Simulation summary

HSE06 run on monoclinic Br2 Ta1 Te2 (space group #12) finished: computed band gap = 0.00 eV
HSE12s run on orthorhombic P1 Pd1 Ti1 (001) (space group #62), film 3.6 angstroms in thickness finished: computed band gap = 0.00 eV
optB88-vdW run on tetragonal Ag1 Au1 Zr2 (110) (space group #99), film 9.8 angstroms in thickness finished: computed band gap = 0.00 eV
HISS+SOC run on BaNi2P4 (space group I4/mmm) finished: computed band gap = 0.00 eV
N12-SX run on 2H delafossite copper aluminum dioxide (101̄0), film 7.4 angstroms in thickness finished: computed band gap = 2.80 eV
r2SCAN run on orthorhombic Al1 Hf2 Nb1 (010) (space group #63), film 4.9 angstroms in thickness finished: computed band gap = 0.00 eV
HSE06 run on cubic Bi1 La1 Ni1 (space group #216) finished: computed band gap = 0.59 eV
LDA (VWN) run on HfPt6Ga (space group P4/mmm) finished: computed band gap = 0.00 eV
r2SCAN+SOC run on cubic Au1 Ca1 Sn1 Y1 (110) (space group #216), film 5.2 angstroms in thickness finished: computed band gap = 0.39 eV
HSE12 run on Rb2TlBr3 (space group Immm), (010) surface, 10.1 Å film finished: computed band gap = 5.02 eV
HSEsol run on trigonal Co2 La6 Rh1 (101̄0) (space group #162), film 12.1 angstroms in thickness finished: computed band gap = 0.00 eV
HSE06 run on orthorhombic Al1 Pt2 Sc3 (100) (space group #71), film 7.1 angstroms in thickness finished: computed band gap = 0.00 eV